Simulation summary

InGaZnO$_4$ (amorphous), O atom (bonded to 2 In and 2 Ga; to 1 In and 2 Ga without the defect; 3.28 Å from the defect) at interstitial H (charge +1; as a hydroxyl; nearest metals In at 2.6 Å, In at 2.7 Å, Ga at 3.0 Å, Ga at 3.0 Å and Zn at 3.4 Å) by r2SCAN meta-GGA (remark: such values missed their lab check; a learned potential made the glass) => nuclear quadrupole coupling constant C_Q of ¹⁷O -2.93 MHz, asymmetry parameter of the nuclear quadrupole interaction 0.62